Calculated properties

* Cu2Ca2PAs (space group P-6m2), uniaxial strain ∥ [1-100]: +0.8%: HSE06 atomic volume 19.4 Å³/atom
* lutetium sulfide (Lu2S3) (space group Pnma): rVV10 heat of formation -2.13 eV atom⁻¹
* Mo-Ru-Al compound Mo4Ru3Al (space group P4/mmm), using the Ta4Ru3Al cell parameters: HSE06 electronic DOS in a window of about ±0.2 eV centered on the Fermi energy 0.602 states/eV per atom
* Cu2GeS2Se (space group Imm2): PBEsol (remark: without LO-TO splitting) ω_max(Γ) 377 cm⁻¹
* CaFe2O4-type strontium indate, -0.8% biaxial strain parallel to (001): r2SCAN largest Sr–ligand distance in the first coordination shell 2.736 Å, strain along the (001) plane normal 0.593 %
* cesium potassium cadmium phosphide CsKCd2P2 (space group C2/m): HISS atomic volume 30.2 Å³/atom
* Sr-Mg-Ag-Sn compound SrMgAgSn2 (space group I-4m2): PBEsol compression modulus 50 GPa
* sodium yttrium silver bromide Na2YAgBr6 (space group R3): r2SCAN arithmetic mean of the Voigt and Reuss shear moduli 6.23 GPa, Hill-averaged Young's modulus 16.14 GPa, second-order elastic constant C11 27.19 GPa, second-order elastic constant C12 11.69 GPa, second-order elastic constant C13 6.79 GPa, second-order elastic constant C33 17.42 GPa